N trapped at a vacancy of Al in Ni3Al (Pm-3m) (N next to 5 Ni, one Ni atom moved from its own site to a site of Al) was studied in r²SCAN (remark: not checked against measurements; run without spin, though r2SCAN would give the crystal moments), where its binding energy of interstitial N to the vacancy (positive if they attract, without zero-point energy) equals 0.39 eV and its binding energy of interstitial N to the vacancy (positive if they attract, with zero-point energy) equals 0.40 eV.
Within r²SCAN, N trapped at a vacancy of C in Ti2AlC (P63/mmc) (N next to 6 Ti) (remark: not checked against measurements) is found to have a binding energy of interstitial N to the vacancy (positive if they attract, without zero-point energy) of 4.01 eV and a binding energy of interstitial N to the vacancy (positive if they attract, with zero-point energy) of 4.01 eV.